BInN₂ (space group No. 156) was studied in rev-vdW-DF2, where its DOS within ~0.4 eV of EF equals 0.420 states/eV per atom.